Q: What does r2SCAN ΔSCF give for a Ga atom (neighbours O at 1.84, 1.87 and 1.89 Å; H at 1.60 Å; nearest metal Zn at 2.72 Å; 1.6 Å from the defect) at interstitial H (charge -1; as H on metal; nearest metals Ga at 1.6 Å, Zn at 1.8 Å, Zn at 2.9 Å, Ga at 3.1 Å and Zn at 3.5 Å) in am-InGaZnO4 (remark: not checked against measurements; a learned potential made the glass; usually not the lowest form at this charge; includes a lasting rearrangement of the glass; without the cell's charged background, about 0.2 eV higher per unit of positive charge)?
A: The core-electron binding energy shift ΔCEBE of Ga 2p from the Ga mean in the defect-free film is 0.14 eV.